Simulation summary

Within r2SCAN + one-dimensional multiphonon theory with HSE06 coupling, Hf on Ga's site next to a vacancy of Ga in beta-Ga2O3 in C2/m (on the Ga site with 4 O neighbours at a mean 1.84 Å and the Ga site with 4 O neighbours at a mean 1.84 Å, net spin 1 μB at charge -1 and 0 μB at charge -2, in a metastable form at charge -1) (remark: it has rearranged away from the named sites; one charge is never the lowest (negative U); such values missed their lab check badly, and real capture can be far faster) is found to have an electron-capture cross section of the -1 charge state at room temperature, direct multiphonon process of 2.6e-20 cm².